We ran HSE06 hybrid DFT on W2HfSi2C5 [P3m1] and found that its calculated energy gap is 0.00 eV.